{"formula": "Ba3Ga2Ge2", "sg": "Immm", "xc": "DFT-PBEsol", "Debye temperature from elastic wave velocities [K]": 215.2}
{"formula": "LaAuInGa2", "sg": "Imm2", "xc": "PET-OMat-S (machine-learned potential)", "atomic volume [Å³ per atom]": 22.7}
{"formula": "Ba3Sc4O9", "sg": "R-3", "xc": "DFT (r2SCAN)", "formation energy [eV per atom]": -3.56}
{"formula": "SbPSe4", "sg": "P-1", "xc": "PBE0", "computed minimum direct energy gap [eV]": 2.359}